NiSi$_{2}$ in Fm$\bar{3}$m, cubic, aluminum replacing silicon by PBEsol + defect scattering theory (remark: not checked against measurements; the real crystal may never be dilute in its defects) → dρ_0/dc (c → 0) 1.68 μΩ cm per at.%
InGaZnO$_{4}$ (amorphous, low density, 5.24 g/cm³), O atom (bonded to 1 In and 2 Ga; 2.81 Å from the defect) at interstitial H (charge -1; as H on metal; nearest metals Ga at 1.6 Å, Zn at 3.1 Å, Zn at 3.2 Å, Ga at 3.2 Å and Zn at 3.3 Å) by LAK on r2SCAN geometries (remark: such values missed their lab check; a learned potential made the glass; usually not the lowest form at this charge) → ¹⁷O quadrupolar coupling constant C_Q 4.49 MHz
peroxo species hosting self-trapped holes (charge state +2) in amorphous In-Ga-Zn-O (cation composition 4:2:3), on atoms within a few Å of an O site at the top of the valence band, originally bonded to Zn at 1.90 Å, In at 2.04 Å, In at 2.17 Å by HSE06 (remark: a learned potential made the glass; not checked against measurements, and a related check on crystals missed; a single hole may be bound too weakly; one site in one model) → effective correlation energy U -0.83 eV
EuGe2-type BaSi$_{2}$, r2SCAN structure by LAK → specific Sharvin conductance, (0001) plane 0.215 ×10¹⁵ S/m², specific Sharvin conductance, (10$\bar{1}$0) plane 0.243 ×10¹⁵ S/m², specific Sharvin conductance, (11$\bar{2}$0) plane 0.242 ×10¹⁵ S/m², specific Sharvin conductance, (10$\bar{1}$1) plane 0.230 ×10¹⁵ S/m²
bare α-MoO3(010), ligand transfer O* + TiF4 → O-TiF3* + F*, which hands F to a top Mo atom (originally bonded to 6 O), 1.29 nm² cell by HSE06-D3(BJ)//r2SCAN+rVV10 (remark: not checked against measurements; a lower path may exist; the slab may be too thin) → activation energy E$_{a}$, referenced to the adsorbed state 1.03 eV, energy of the TS referenced to the separated reactants 0.62 eV, activation barrier in the reverse direction 0.04 eV, max_(i<j) (E$_{j}$ − E$_{i}$) along the reaction path 1.03 eV
dissociation of adsorbed CH$_{3}$CH(CH)NC(CH$_{3}$)NCH(CH$_{2}$)CH$_{3}$ into adsorbed CH$_{3}$CH(CH)NC(CH$_{3}$)NCH(CH)CH$_{3}$ and H on Co(0001) by rev-vdW-DF2 (remark: not checked against measurements) → ΔE$_{r}$ (each adsorbed species calculated separately) -0.20 eV
gaseous IrFCl2, name: dichlorofluoroiridium by r2SCAN-D4//ωB97X-D3(BJ) (remark: not checked against measurements; a ground state's spin is unsure) → IE_ad 9.55 eV
reaction Ru(PhEt)(chd)* + O* → Ru(PhEt)* + cyclo[CH(O)CH2CH2CHCHCH]* on Ru(0001), PhEt: ethylbenzene, chd: 1,3-cyclohexadiene by optB88-vdW//rev-vdW-DF2 (remark: the same calculation in rev-vdW-DF2 missed its lab check; the path may rise further; only an estimate, as no saddle converged) → barrier height from the separately adsorbed reactants 1.07 eV
thermal ALD of RuAl on Al-terminated RuAl(100) from Ru(EtCp)2, then Al(CH3)3, doses: 10 Pa for 2 s then 100 Pa for 10 s, with 5 s purges by a mean-field microkinetic model on rev-vdW-DF2 (worse than guessing on published processes) (remark: this model missed its lab check; depends on steps whose barriers are unknown; the model has no sink for the precursor's carbon, so any that stays limits growth; no growth of RuAl, with solid C favoured; that may be false, as this functional puts deposition too far uphill) → net Al deposition per ALD cycle at 100 °C 0.00 atoms/nm², net Ru deposition per ALD cycle at 100 °C 0.00 atoms/nm²
gallium zinc oxide (amorphous, 1 Ga per 1 Zn), Zn atom (neighbours O at 1.88, 1.98, 1.99 and 2.05 Å; nearest metal Zn at 2.83 Å; 4.65 Å from the defect) at an O vacancy (charge +1; the missing O was bonded to 1 Ga and 3 Zn; nearest metals Zn at 1.6 Å, Zn at 1.7 Å, Zn at 2.4 Å, Ga at 3.1 Å and Ga at 3.3 Å) by r2SCAN (remark: not checked against measurements; a learned potential made the glass; the isotropic part lacks core polarization; this form is never the stable one in HSE06) → ⁶⁷Zn isotropic hf coupling 11.0 MHz, ⁶⁷Zn hyperfine coupling A$_{xx}$ (smallest-magnitude principal value) 10.4 MHz, intermediate-magnitude principal component of the zinc-67 hyperfine interaction 10.7 MHz, largest-magnitude ⁶⁷Zn A-tensor principal component 11.9 MHz
wurtzite GaN with Sc on 16.7% of the cation sites, stress-free, one quasi-random Ga40Sc8N48 cell, single domain by r2SCAN (remark: the same calculation in r2SCAN+rVV10 missed its lab check) → piezoelectric coefficient d$_{33}$ 5.4 pm/V, piezoelectric coefficient d$_{31}$ -2.4 pm/V, piezoelectric coefficient d$_{15}$ -3.1 pm/V, effective thin-film piezoelectric constant d33,f, clamped in plane, along c 3.67 pm/V
a shorted capacitor of tetragonal (P4mm) KNbO3 (001) between LaO-ended LaNiO3(001) electrodes, 17 cation planes thick, ending in NbO2, cubic perovskite LaNiO3 strained to fit the film, abrupt single-domain model by PBEsol with a finer k-mesh on r2SCAN+rVV10 geometries (remark: the same calculation in HSE06 missed its lab check; sensitive to the k-mesh; carriers spilled into the film in r2SCAN+rVV10, so barriers and fields reflect a pinned band edge, not the interface; rough, as the potential in the film isn't linear) → n-type Schottky barrier with polarisation pointing away from the interface -0.24 eV, Schottky barrier for electrons Φ$_{Bn}$ (P toward the contact) -0.37 eV, hole injection barrier at the electrode from which the polarization points away 1.78 eV, Schottky barrier for holes Φ$_{Bp}$ (P toward the contact) 1.90 eV
C in Fd-3m, O on C's site, charge +1, 1 unpaired electron, no free-carrier scattering, 1e20 defects/cm³ by r2SCAN + T-matrix and Boltzmann transport (remark: this method missed its lab check on dopants that give free carriers; leaves out scattering by the defect's spin or reorientation) → mean phonon scattering rate at 4 THz due solely to defect-induced IFC changes 0.18 ns⁻¹, mean phonon scattering rate at 6 THz due solely to defect-induced IFC changes 1.0 ns⁻¹, mean phonon scattering rate at 8 THz due solely to defect-induced IFC changes 3.8 ns⁻¹, mean phonon scattering rate at 12 THz due solely to defect-induced IFC changes 33 ns⁻¹, mean phonon scattering rate at 16 THz due solely to defect-induced IFC changes 110 ns⁻¹, mean phonon scattering rate at 24 THz due solely to defect-induced IFC changes 120 ns⁻¹
α-cristobalite SiO2(101) with 4.9 single silanols per nm², band of the antisymmetric deformation of CH3 bonded to N (mixed with the umbrella of CH3 bonded to N; 8 modes per cell) at the reacting site after the step O-H* + SiMe2(NMe2)2 → O-SiMe(NMe2)2* + CH4, 1.6 nm² cell by r2SCAN+rVV10 (remark: such values missed their lab check in r2SCAN+rVV10; the product may have lower forms) → ω$_{harm}$ (intensity-weighted mean) 1494 cm-1, harmonic frequency with H replaced by D 1072 cm-1
gaseous AlMe2(OiPr), name: isopropoxodimethylaluminium (DMAI) by PBE0-D3(BJ)//ωB97X-D3(BJ) (remark: not checked against measurements) → vertical IP 9.31 eV, IE_ad 8.77 eV
second transition state in the aqueous cleavage of the Ga-O bond of Ga(OH)2(H2O)-OGa(OH)2(H2O) (a cluster model of Ga2O3) by HF2⁻ with NH4⁺, 3 further explicit waters, etchant at 1 mol/L, its parts already together, a path on which the metal first binds the new group; at this point: Ga-F forms by ωB97M-V/SMD//B3LYP-D4 → Wiberg bond order (WBO) of the gallium–oxygen bond to the leaving group 0.53, intrinsic atomic orbital (IAO) charge on the Ga center 1.41 e, intrinsic atomic orbital (IAO) charge of the departing oxygen -0.83 e, Wiberg bond order (WBO) of the forming gallium–fluorine bond 0.11
hexagonal La$_{2}$O$_{3}$, zinc replacing lanthanum, net spin 3 μB at charge +2 and 2 μB at charge +1 by HSE06 (remark: the same atoms are lower as another defect; the spin is unsure; such values missed their lab check) → 1D effective phonon energy ħΩ, charge +2, +2/+1 CCD 21 meV, E(q = +1, R$_{eq}$ of q = +2) − E(q = +1, R$_{eq}$ of q = +1) 1.12 eV, electron–phonon coupling strength (Huang–Rhys factor) in charge state +1, from the geometry of charge state +2 39, 1D effective phonon energy ħΩ, charge +1, +2/+1 CCD 24 meV, spectral width of the emission at T = 0 K (e⁻ capture, initial q = +2) 0.46 eV
clean (010)-oriented NiSi surface (Pnma convention, b shorter than a and c), surface Ni atom (bonded to 5 Si, and to Ga of the adsorbate; 0.1 Å below the adsorbate-free surface's top heavy atom) beside intact adsorbed GaEt3, coverage 0.89 per nm² by PBEsol ΔSCF on r2SCAN+rVV10 geometries (remark: its lab check passed, but had no case like this; the thin slab distorts; the surface is metastable, as it has a lower form; partly dissociated, with a bond stretched by over 18%; at best metastable, as a reacted form is lower) → Ni 2p3/2 binding energy shift relative to the substrate peak -0.55 eV
dangling bond on a Si atom back-bonded to three Si, near the interface between SiO$_{2}$ and Si-strained Si$_{0.75}$Ge$_{0.25}$(001), 0.8 Å into the Si0.75Ge0.25 from interface 2, total charge +1, reaction: Si-H + H in a bond of the channel → bare Si + H2 by r2SCAN (remark: one path at one site in one model; the reactants have a lower arrangement; the same calculation in HSE06 missed its lab check) → E$_{a}$,fwd 0.84 eV, reaction energy 0.50 eV
gaseous Rh(PH3), name: (phosphine)rhodium by binary-encounter-Bethe (BEB) theory on Hartree-Fock orbitals with an ωB97M-V threshold (remark: not checked against measurements; Hartree-Fock's electronic state may differ from DFT's) → total EI cross section (8 eV) 0.139 Å², total EI cross section (10 eV) 0.744 Å², total EI cross section (12 eV) 1.72 Å², total EI cross section (15 eV) 3.29 Å², total EI cross section (20 eV) 5.91 Å², total EI cross section (30 eV) 9.10 Å²
diamond cubic Si in Fd$\bar{3}$m, cubic, selenium at a substitutional site, charge +2, no free-carrier scattering, 1e20 defects/cm³ by HSE06 (partly with r2SCAN force constants) + T-matrix and Boltzmann transport (remark: the same calculation in r2SCAN missed its lab check on dopants that give free carriers; from a small supercell, whose images affect the defect strongly) → phonon thermal conductivity at 300 K with mean free paths limited to 20 nm by boundary scattering 13.9 W/(m K), phonon thermal conductivity at 300 K with mean free paths limited to 100 nm by boundary scattering 26.7 W/(m K), phonon thermal conductivity at 300 K with mean free paths limited to 1000 nm by boundary scattering 44.2 W/(m K)
single gas-phase pair of neutral Ne and Bi atoms, lowest electronic state found by scalar-relativistic r2SCAN → E(HOMO) at a distance of 1.2 Å -3.83 eV, E(HOMO) at a distance of 1.3 Å -3.73 eV, E(HOMO) at a distance of 1.4 Å -3.70 eV, E(HOMO) at a distance of 1.5 Å -3.70 eV, E(HOMO) at a distance of 1.6 Å -3.73 eV, E(HOMO) at a distance of 1.8 Å -3.82 eV
indium zinc oxide (amorphous, 5 In per 1 Zn), O atom (bonded to 3 In; 2.75 Å from the defect) at interstitial H (charge +1; as a hydroxyl; nearest metals In at 2.4 Å, In at 2.5 Å, In at 2.6 Å, In at 2.8 Å and In at 3.3 Å) by LAK on r2SCAN geometries (remark: such values missed their lab check; a learned potential made the glass) → ¹⁷O quadrupolar coupling constant C_Q 4.92 MHz
alpha-Al$_{2}$O$_{3}$, magnesium replacing aluminum complexed with an oxygen vacancy defect, charge 0, spin 1/2, about C1 symmetry, nucleus: O with 4 Al at 1.85 to 2.00 Å, 1.96 Å from the atom with the most spin by HSE06 → ¹⁷O A$_{iso}$ -36.5 MHz, anisotropic ¹⁷O hyperfine coupling constant b (A∥ = a + 2b) -5.63 MHz, ¹⁷O quadrupole coupling constant 2.81 MHz, electric field gradient asymmetry parameter 0.64, site spin magnetisation (Voronoi-cell integration) 0.038 electrons, atomic s spin population ρ$_{s}$ (PAW sphere) 0.004 electrons
the reaction NbBr5* + H* → NbBr4* + HBr* on Si-terminated NbSi2(10-12) by rev-vdW-DF2 (remark: this method missed its lab check; a lower path, on which other bonds change too, may exist; probably too high; only an estimate, as no saddle converged; further bonds break past the saddle) → barrier height from the separately adsorbed reactants 1.53 eV
h-BN-like Al$_{0.67}$Sc$_{0.33}$N with 8.33% Ga substitution on the cation sublattice, layers constrained to be planar, clamped to the wurtzite phase's (0001) plane at +3% biaxial strain, one quasi-random Al28Sc16Ga4N48 cell by HSE06 on r2SCAN+rVV10 geometries (remark: not checked against measurements) → energy difference from the wurtzite film, E − E$_{film}$(wurtzite) 84.2 meV per formula unit
bare Ta(110), ordered monolayer of the thiol C10H5F17S (R-SH → RS* + ½ H2, R = 1H,1H,2H,2H-perfluorodecyl), 3.26 molecules per nm², 1 per cell by BEEF-vdW on rev-vdW-DF2 geometries (remark: not checked against measurements) → energy change per molecule on reaction of the gas with the uncoated surface (negative if energy is released) -3.50 eV, work function Φ of the uncoated substrate 4.99 eV
single gas-phase pair of neutral K and Cd atoms, lowest electronic state found, head-on collision, by centre-of-mass energy by scalar-relativistic LDA (remark: not checked against measurements) → distance of closest approach at 1 eV 2.452 Å, distance of closest approach at 3 eV 2.115 Å, distance of closest approach at 10 eV 1.712 Å, distance of closest approach at 30 eV 1.393 Å, distance of closest approach at 100 eV 1.074 Å, distance of closest approach at 300 eV 0.820 Å
gaseous Ta(NtBu)(NEtMe), name: (tert-butylimido)(ethylmethylamido)tantalum by PBE0-D3(BJ)//ωB97X-D3(BJ) (remark: not checked against measurements) → vertical IP 5.92 eV, adiabatic ionization energy (rearranged cation) 5.62 eV, E(neutral) − E(anion) with both at the neutral equilibrium geometry 0.38 eV, EA_ad 0.60 eV, vertical detachment energy of the anion 1.01 eV
baddeleyite (ZrO$_{2}$), carbon replacing oxygen complexed with germanium replacing zirconium, charge -2, on the O site with 4 Zr at 2.15 to 2.27 Å, atom: Ge with 3 O at 1.82 to 1.93 Å and 1 C at 1.90 Å, part of the defect by PBEsol ΔSCF on r2SCAN geometries (remark: such values missed their lab check) → Ge 2p core-level binding energy shift relative to substitutional Ge on the Zr site in charge state 0 -1.11 eV
acid dissociation equilibrium [Co(NH$_{3}$)$_{3}$(H$_{2}$O)$_{3}$]³⁺ ⇌ [Co(NH$_{3}$)$_{3}$(OH)(H$_{2}$O)$_{2}$]²⁺ + H⁺ in water by r2SCAN-D4/SMD//B3LYP-D4 with no outer waters and a literature proton hydration energy (remark: the same calculation in ωB97M-V/SMD missed its lab check; the method's mean absolute error on like measurements is 4.0 log units; a species may have a lower form) → acidity constant pK_a at 25 °C -0.8
amorphous In-Ga-Zn-O (In:Ga:Zn = 1:3:6), Zn atom (bonded to 5 O; 2.93 Å from the defect) at interstitial H (charge -1; as a hydroxyl; nearest metals Zn at 2.3 Å, Zn at 2.4 Å, Ga at 2.4 Å, Zn at 2.7 Å and Zn at 2.9 Å) by r2SCAN (remark: not checked against measurements; a learned potential made the glass; metals trap two of the electrons, and in HSE06 such forms are almost never as stable as charge +1; without the cell's charged background, about 0.2 eV higher per unit of positive charge; with the core hole its sign may differ) → Zn 1s binding energy shift without final-state effects, relative to the Zn average in the defect-free film -0.38 eV, initial-state zinc 1s core-electron binding energy minus that of the same atom without the defect 0.20 eV